| Crystal | Symmetry | Case | Functional | Result |
|---|---|---|---|---|
| Hf<sub>3</sub>Mn<sub>8</sub>Al | P3m1 | neutral Al-on-Mn antisite defect (Al<sub>Mn</sub>) (next to 6 Mn), 36-atom cell | DFT (PBEsol) | density of states within about 0.4 eV of the Fermi level 1.138 states/eV per atom; spin polarisation near the Fermi level 0.93 % |
| ScAuZnIn | F-43m | Ga-on-Zn substitution (Ga<sub>Zn</sub>), 1 in 8 | r²SCAN+SOC | density of states within about 0.4 eV of the Fermi level 0.337 states/eV per atom |